Ti2Ge (I4/mcm, No. 140) by PBEsol+DMFT -> max. long-lived d moment (PM state) 0.111 μB, maximum short-time (τ = 0) d-shell moment 1.650 μB, effective mass enhancement 1.183
Ga2Ca (R-3m, No. 166) by GGA-PBEsol -> average DOS within approximately ±0.2 eV of the Fermi level 0.490 states/eV per atom, average v_F 6.898 10⁵ m/s